DFT results

crystal	symmetry	case	theory	remark	result
zinc-blende Si0.5Ge0.5	-	silicon-site niobium, an ordered alloy, charge 0, spin 1/2, about D2d symmetry, nucleus: Nb with 4 Ge at 2.54 Å, part of the defect and with the most spin	HSE06	transition-metal guests' couplings missed their lab check; the orbital term is left out, and may be large	anisotropic hyperfine constant b of ⁹³Nb (A∥ = a + 2b) -69.1 MHz
amorphous indium gallium oxide with an atomic In:Ga ratio of 2:1	-	In atom (bonded to 6 O; 3.52 Å from the defect) at an O vacancy (charge 0; the missing O was bonded to 1 In and 2 Ga; nearest metals Ga at 1.5 Å, In at 2.1 Å, Ga at 2.1 Å, In at 3.0 Å and In at 3.5 Å)	HSE06 on r2SCAN geometries	such values missed their lab check, which had only other elements; a learned potential made the glass	indium-115 quadrupolar coupling C_Q 186 MHz
O2 on InP(100) (2×2) with P dimers each bearing a single H	-	coverage 0.72 per nm², intact	r2SCAN+rVV10	a bond of the surface opens	shortest interfacial O-In bond, adsorbate O to substrate In 2.24 Å; shortest interfacial O-P bond, adsorbate O to substrate P 1.66 Å; largest O-O bond length change, adsorbed minus free molecule 0.300 Å
Pt in place of one Al atom 2.9 Å below the Al-terminated NiAl(100) surface	-	-	rev-vdW-DF2	-	Δz of Pt from the topmost clean-surface atoms (positive outward) -2.74 Å; off-site displacement of Pt 0.11 Å; closest platinum–aluminum contact distance 2.57 Å; closest platinum–nickel contact distance 2.66 Å; QTAIM charge of Pt -1.45 e; maximum displacement of the host atoms 0.32 Å
wurtzite GaN	P63mc	Ge on Ga's site next to Li on Ga's site, in its lowest form at each charge	HSE06	not checked against measurements	(0/1-) level relative to the valence band maximum 0.83 eV; dε(0/-1)/dP, referenced to the VBM -9 meV/GPa; pressure coefficient of E_C − ε(0/-1) 47 meV/GPa
a-In–Ga–Zn–O with cation ratio In:Ga:Zn = 3:2:1	-	Ga atom (bonded to 4 O; 3.11 Å from the defect) at interstitial H (charge +1; as a hydroxyl; nearest metals Ga at 2.5 Å, In at 2.7 Å, Zn at 2.8 Å, Ga at 3.1 Å and In at 3.1 Å)	r²SCAN	not checked against measurements; a learned potential made the glass; includes a lasting rearrangement of the glass; without the cell's charged background, about 0.2 eV higher per unit of positive charge; with the core hole its sign may differ	initial-state Ga 1s binding energy relative to the average for gallium in the defect-free film 0.37 eV; initial-state Ga 1s core-level shift (CLS) from the same atom's binding energy in the pristine structure 0.17 eV
rutile GeO2	P4_2/mnm	germanium-site silver, charge -1, spin 1, about D2h symmetry, nucleus: O with 2 Ge at 1.82 Å and 1 Ag at 2.04 Å, 2.04 Å from the atom with the most spin, mean of 2 alike	HSE06	-	smallest-magnitude principal value of the ¹⁷O hyperfine tensor -46.0 MHz; ¹⁷O principal hyperfine coupling constant (middle by magnitude) -46.4 MHz; ¹⁷O HFC principal value A_ii (greatest in magnitude) -81.3 MHz; core contribution to the ¹⁷O Fermi contact term 8.77 MHz
a-In–Ga–Zn–O with cation ratio In:Ga:Zn = 1:3:6	-	Zn atom (neighbours O at 1.93, 2.01 and 2.09 Å; H at 1.63 Å; nearest metal In at 3.14 Å; 1.63 Å from the defect) at an O vacancy holding one H (charge -1; as H on metal; the missing O was bonded to 4 Zn; nearest metals Zn at 1.6 Å, Zn at 1.8 Å, Zn at 1.8 Å, Zn at 2.3 Å and Zn at 3.1 Å)	LAK ΔSCF on r2SCAN geometries	not checked against measurements; a learned potential made the glass; metals trap two of the electrons, and in HSE06 such forms are almost never as stable as charge +1; without the cell's charged background, about 0.2 eV higher per unit of positive charge	E_B(Zn 2p) − ⟨E_B(Zn 2p, defect-free film)⟩ -0.06 eV